Within PBE0-1/3, Bi substituting for Ga in TlSe-type InGaTe2 (I4/mcm) (1 in 8) (remark: doubtful) is found to have a computed widest gap near the Fermi level of 1.068 eV and a computed gap between filled and empty levels of 1.068 eV.